The N PKA in boron nitride (BN) (space group F-43m, cubic) (bonded to 4 B, 184-atom cell at 0 K, kicked along [1 0.08 0.09], 55° from pointing at a bonded neighbour, on a line that passes 0.5 Å from the N atom 3.6 Å ahead) was studied in r2SCAN molecular dynamics (remark: not checked against measurements; from the kinematics of one head-on collision with a free atom), where its minimum xenon ion kinetic energy to reach the recoil threshold for any stable defect equals 81.5 eV and its minimum electron kinetic energy to reach the recoil threshold for any residual lattice damage equals 157 keV. Within r2SCAN molecular dynamics, the Mo PKA in molybdenum disulfide (MoS2) (2H polytype, bonded to 6 S, 150-atom cell at 0 K, at r2SCAN+rVV10's lattice, kicked about 3° off the line of one of its bonds, away from that neighbour, 42° from pointing at a bonded neighbour, 47° from the c axis, on a line that passes 1.3 Å from the S atom 3.8 Å ahead) (remark: not checked against measurements; from the kinematics of one head-on collision with a free atom) is found to have a minimum xenon ion kinetic energy to reach the recoil threshold for any stable defect of 26.6 eV and a minimum electron kinetic energy to reach the recoil threshold for any residual lattice damage of 682 keV.